Computed values

bare (0001) surface of α-Al2O3, Cl atom (in BCl2; bonded to B, and to Al of the surface; one of 2 alike) of reacted BCl3 (split into BCl2 (on Al and O) and Cl (on Al)), coverage 0.73 × 10¹⁴ cm⁻² by r²SCAN+rVV10 (remark: other products may be lower) → Cl–B bond length 1.97 Å, Cl(adsorbate)-Al(surface) bond distance 2.44 Å, vertical distance above the highest heavy atom of the adsorbate-free surface 2.3 Å
pre-reactive complex in the gas-phase reaction of Al(CH3)3 with SiCl(OSiH3)3 to give Al(CH3)2Cl and Si(CH3)(OSiH3)3, singlet; second reactant: a molecular model of a chloride; surface modeled: silica by PBE0-D3(BJ)//ωB97X-D3(BJ) (remark: not checked against measurements) → enthalpy relative to the separated reactants at 298 K -51.9 kJ mol⁻¹
an isolated pair of neutral Li and Cr atoms, lowest electronic state found by scalar-relativistic r²SCAN → energy of the next electron configuration found above the lowest at 1.6 Å separation 0.88 eV, energy of the next electron configuration found above the lowest at 1.8 Å separation 0.89 eV, energy of the next electron configuration found above the lowest at 2 Å separation 0.83 eV, energy of the next electron configuration found above the lowest at 2.2 Å separation 0.77 eV
Bi substituting for Pb at the 180° domain wall on (100) in tetragonal PbTiO3, biaxially clamped to SrTiO3 along a and b, defect charge state +1, located at (0, 0, 0) of the paraelectric parent cell, periodic wall area 65 Å² per defect by r²SCAN on r²SCAN+rVV10 geometries (remark: not checked against measurements; uncorrected for its images' field, which can attract the wall) → Eb to the domain wall (positive if attractive) 0.013 eV, energy difference between the two domains (absolute value) 0.001 eV
free-standing (100) slab of tetragonal (P42/nmc) HfO2 with 8 cation layers, top and bottom surfaces each with 5 H2O added per 37 Å², Miller indices of the 3.6 × 3.6 × 5.2 Å cell by r²SCAN+rVV10 (remark: this method missed its lab check; it may have no barrier to the lower form; only metastable) → surface energy per unit area (mean of both faces, relative to the crystal and free H2O at 0 K) -0.83 J/m²
gas-phase reaction Si(CH3)3(OCH3) + cyclo[OSiH2OSiH2OSiH2] → Si(CH3)3(OSiH2OSiH2OSiH2OCH3), second reactant: a molecular model of a siloxane ring of three Si; surface modeled: silica by transition-state theory with Eckart tunneling on r²SCAN-D4//ωB97X-D3(BJ) (remark: not checked against measurements) → log10 of the high-pressure-limit rate constant (cm³ molecule⁻¹ s⁻¹) at 100 °C -30.3, log10 of the high-pressure-limit rate constant (cm³ molecule⁻¹ s⁻¹) at 200 °C -27.3, log10 of the high-pressure-limit rate constant (cm³ molecule⁻¹ s⁻¹) at 300 °C -25.4, log10 of the high-pressure-limit rate constant (cm³ molecule⁻¹ s⁻¹) at 400 °C -23.9
bare W(110), HfCl4 adsorbed, 1.13 nm² cell, gas at 10 Pa by transition-state theory on rev-vdW-DF2//r²SCAN+rVV10 (remark: this method missed its lab check on desorption) → log10 of the equilibrium fractional coverage by the intact molecule at 250 °C, ignoring reactions 0.0
bare Ru(0001), N atom (bonded to H, and to 3 Ru of the surface) of intact adsorbed NH, coverage 0.99 per nm² by r²SCAN+rVV10 → N–H bond length 1.02 Å, N(adsorbate)-Ru(surface) bond distance 2.00 Å, vertical distance above the highest heavy atom of the adsorbate-free surface 1.2 Å
clean (-111) face of ZrO2 in the monoclinic phase, N atom (in C6H18HfN3; bonded to 2 C and Hf) of the adsorbed product of the step Hf(NMe2)4 → Hf(NMe2)3* + NMe2*, coverage 0.75 × 10¹⁴ cm⁻² by HSE06 ΔSCF on r²SCAN+rVV10 geometries (remark: not checked against measurements; the product may have lower forms) → N 1s BE shift from N attached to 2 C and one Hf in TDMAHf vapor -0.23 eV
amorphous indium gallium zinc oxide with an atomic ratio of In:Ga:Zn = 1:3:2, Zn atom (neighbours O at 1.90, 2.09, 2.11 and 2.43 Å; H at 1.67 Å; nearest metal In at 2.94 Å; 1.67 Å from the defect) at an O vacancy holding one H (charge -1; as H on metal; the missing O was bonded to 1 In and 2 Ga; nearest metals Ga at 1.5 Å, Ga at 1.7 Å, In at 2.7 Å, Zn at 3.1 Å and In at 3.5 Å) by r²SCAN ΔSCF (remark: not checked against measurements; a learned potential made the glass; metals trap two of the electrons, and in HSE06 such forms are almost never as stable as charge +1; without the cell's charged background, about 0.2 eV higher per unit of positive charge) → EB(Zn 2p) − ⟨EB(Zn 2p, defect-free film)⟩ 0.09 eV
neutral aqueous hydrolysis of Sc(OH)F(H2O)–OSc(OH)2(H2O) (a cluster mimicking Sc2O3) at the Sc–O bond, microsolvated by 3 additional waters, hydrolysis in pure water by PBE0-D3(BJ)/SMD//B3LYP-D4 (remark: this method missed its lab check; the change with temperature is unreliable; the metal has fewer neighbors than in many solids, so may react far more easily than its film; the metal may hold too few waters; ωB97M-V's barriers on metals are below measured ones; forms with a further bridge, which can be much lower, were left out) → log10 k (Eyring, per bond, k in s⁻¹, 80 °C, pure water) 7.4, log10 k (Eyring, per bond, k in s⁻¹, 160 °C, pure water) 8.4
clean β-Ga2O3(010) surface, C atom (in C2H3O2; bonded to 3 H and C) of reacted acetic acid (split into C2H3O2 (on Ga) and H (on O)), coverage 0.73 × 10¹⁴ cm⁻² by PBEsol ΔSCF on r²SCAN+rVV10 geometries (remark: its lab check passed, but had no case like this; the surface is metastable, as it has a lower form; other products may be lower) → C 1s core-electron binding energy (CEBE) from the adsorbate-free substrate's vacuum level on a scale anchored to one measured line 291.54 eV
InGaZnO4 in a low-density amorphous state at 5.24 g/cm³, Ga atom (bonded to 4 O; 3.07 Å from the defect) at an O vacancy (charge +2; the missing O was bonded to 2 Ga and 1 Zn; nearest metals Zn at 2.8 Å, Ga at 3.0 Å, Ga at 3.1 Å, Ga at 3.1 Å and Zn at 3.1 Å) by r²SCAN (remark: not checked against measurements; a learned potential made the glass; includes a lasting rearrangement of the glass; without the cell's charged background, about 0.2 eV higher per unit of positive charge; with the core hole its sign may differ) → initial-state gallium 1s core-electron binding energy minus its mean value in the film without defects 0.30 eV, Ga 1s BE shift (initial state only, same atom, defective minus pristine) 0.34 eV
In_3 cluster on Si(111):H with each top-layer Si atom bonded to one H, putative global minimum, unreacted with the surface by GGA-PBEsol (remark: the same calculation in r2SCAN+rVV10 missed its lab check; rests on an intact structure that is metastable against reacting with the surface) → −E_form per atom of the adsorbed cluster, relative to isolated adatoms (positive = stable) 0.34 eV, single-atom removal energy, referenced to an isolated adatom on the surface 0.77 eV, Eb = (E_slab + n E_atom − E_cluster/slab)/n 1.43 eV
aqueous reaction HOOCCOOH + Ti(OH)3(NHTi(OH)3) → Ti(OH)3(OC(O)(C(O)(OH))) + Ti(OH)3(NH2), un-ionized molecules at 1 M in pure water, without explicit solvation by LC-ωPBE-D3(BJ)/SMD//B3LYP-D4 (remark: checked against only a few measurements) → Gibbs free energy of reaction at 25 °C -78.4 kJ mol⁻¹
InP (indium phosphide), I at the P position (IP), +2 charge state, 1 × 10²⁰ defects per cm³, excluding phonon scattering by free carriers by HSE06 (partly with r²SCAN force constants) + T-matrix and Boltzmann transport (remark: the same calculation in r2SCAN missed its lab check on dopants that give free carriers; the defect's scattering is probably a little low) → lattice thermal conductivity suppression (1 − κL/κL,0) at 300 K 72 %, excess thermal resistivity at 300 K 36 m K/kW
Al3Sc (scandium trialuminide) (Pm-3m), vacancy-mediated migration of Ti, substituting for Al, as a complex with a vacant Al site by r²SCAN (remark: not checked against measurements; an upper bound; activation energies built on it missed their lab check) → migration barrier in all three dimensions 1.23 eV, highest saddle-point energy for solute jumps, relative to the most stable solute–vacancy pair 0.98 eV
gas-phase reaction Fe(PF3)5 → Fe(PF3)4 + PF3 by ωB97M(2)//PBE0-D3(BJ) (remark: this method missed its lab check; far from the other functionals) → bond dissociation enthalpy at 298 K 305.6 kJ mol⁻¹
SiO2/strained-Si0.75Ge0.25(001) (in-plane lattice constant of Si), interstitial H (charge -1; 0.7 Å into the amorphous SiO2 from the interface; nearest its centre are H at 0.0 Å, Si at 1.5 Å and O at 2.3 Å) in a stack by PBEsol on HSE06 geometries (remark: atoms' shifts narrowly missed their lab check; one small model of the interface; the alloy is an ordered stand-in) → change in Si 2p binding energy on introducing the defect (initial-state model, single atom, higher in value of 2 kinds of site 2.8 Å from the defect centre) -0.43 eV, defect-induced Si 2p BE shift in the initial-state approximation (one atom, 2.9 Å from the defect center) -0.31 eV, defect-induced O 1s BE shift in the initial-state approximation (one atom, 2.9 Å from the defect center) -0.29 eV, defect-induced Si 2p BE shift in the initial-state approximation (one atom, 3.0 Å from the defect center) -0.55 eV, defect-induced O 1s BE shift in the initial-state approximation (one atom, 3.4 Å from the defect center) -0.26 eV, defect-induced Si 2p BE shift in the initial-state approximation (one atom, 3.6 Å from the defect center) -0.47 eV
bare Cu(111), O atom (bonded to N, and to Cu of the surface; one of 2 alike) of intact adsorbed NO2, coverage 1.14 per nm² by r²SCAN+rVV10 → O–N bond length 1.25 Å, O(adsorbate)-Cu(surface) bond distance 1.99 Å, vertical distance above the highest heavy atom of the adsorbate-free surface 2.1 Å
CsCl-type IrAl(110)/7.9 F atoms per nm²/CsCl-type IrAl(110) junction, layers listed bottom to top, close-packed directions aligned by GGA-PBEsol (remark: the same calculation in r2SCAN missed its lab check; an idealized interface; the parted faces rebuild; a lower structure may exist) → W_sep at the weakest cut 2.62 J/m²
product complex of the gas-phase abstraction MoH2Cp2 + H → MoHCp2 + H2, spin-1/2 state by ωB97X-D3(BJ) → S − S(separated reactants) at 298 K and 1 bar -45.3 J/(mol K), total Hirshfeld charge of the reactant 1 fragment 0.00 e, net unpaired spin population on the atoms from the first reactant 1.00
pyrite-type nickel diarsenide (Pa-3), DFT-r2SCAN optimised crystal structure by HSE06 + Boltzmann transport with a constant mean free path (remark: the same calculation in r2SCAN missed its lab check) → ordinary Hall coefficient for ωcτ ≪ 1 at 295 K (RH < 0 for electrons) 22.4 ×10⁻¹⁰ m³/C
hydroxylated anatase TiO2(001), with 4.7 terminal OH per nm², reaction OH* + CF3COOH → O2CCF3* + H2O (surface group's replacement), 1.28 nm² cell by r²SCAN+rVV10 (remark: the saddle covers only a later part of the step) → zero-point energy correction to the activation energy from the adsorbed state 0.01 eV, ΔZPE of the transition state relative to the separated reactants 0.02 eV
a-SiO2 with an OH site density of 4.1 sites/nm², MoCl5 adsorbed on a full inhibitor layer of pivalic acid (bound by tBuCOOH + OH* → C5H9O2* + H2O; 2.8 per nm²), less one molecule per cell,, lateral cell area: 1.45 nm² by r²SCAN+rVV10 (remark: not checked against measurements; one patch of a glass that a learned potential made; the slab has a lower form) → ΔE_ads for the molecularly adsorbed state (negative = stable) -1.04 eV
AlI on Al-terminated Al3Ta(110) by rev-vdW-DF2 (remark: this method missed its lab check; the surface itself rearranges; some starts fell apart, so it may be short-lived) → ΔE_ads (negative for stable adsorption) -1.70 eV, formation energy (reference species: Al(s), HI(g), H2(g)) -1.20 eV
gas-phase dissociative electron attachment e⁻ + Hf(iPr)(OMe)3 → Hf(iPr)(OMe)2 + OCH3⁻ by PBE0-D3(BJ)//ωB97X-D3(BJ) (remark: not checked against measurements) → 0 K thermochemical threshold energy 3.80 eV
gaseous Ti(SMe)4, name: tetrakis(methanethiolato)titanium by binary-encounter-Bethe (BEB) theory on Hartree-Fock orbitals with an ωB97M-V threshold (remark: not checked against measurements; Hartree-Fock's electronic state may differ from DFT's) → maximum of the total ionization cross section σ_ion(E) for electron collisions 29.2 Å², peak position of the electron-impact ionization cross section 68 eV
product complex of the gas-phase reaction Si(CH3)3(OCH3) + Si(OH)3(Si(OH)3) → Si(CH3)3(Si(OH)3) + Si(OH)3(OCH3), singlet; second reactant: a molecular model of an oxygen vacancy, which is an Si-Si bond; surface modeled: silica by PBE0-D3(BJ)//ωB97X-D3(BJ) (remark: not checked against measurements) → enthalpy relative to the separated reactants at 298 K -70.9 kJ mol⁻¹
SiHOC(CH3)(CHC(CH3)(O))* → acac* + SiH* on the Ru/Si-terminated (110) surface of CsCl-type RuSi, acac: acetylacetonate by r²SCAN+rVV10//rev-vdW-DF2 (remark: the same calculation in rev-vdW-DF2 missed its lab check; close to its periodic image, so may depend on the cell's size) → transition-state energy relative to the adsorbed reactant 1.02 eV
the gas-phase dissociative electron attachment e⁻ + Hf(NH2)(NMe2)3 → Hf(NH2)(NMe2)2 + NMe2⁻ by PBE0-D3(BJ)//ωB97X-D3(BJ) (remark: not checked against measurements) → 0 K thermochemical threshold energy 3.50 eV
β-silicon nitride, Mg at an interstitial site (Mg(i)) by r²SCAN with HSE06 band edges (remark: a lower state may be missing; the host's gap may be too narrow) → trap level Et − Ev (+/2+) 4.31 eV, trap depth Ec − Et (+/2+) 1.46 eV, trap level Et − Ev (0/+) 4.60 eV, donor ionization energy (0/+) 1.17 eV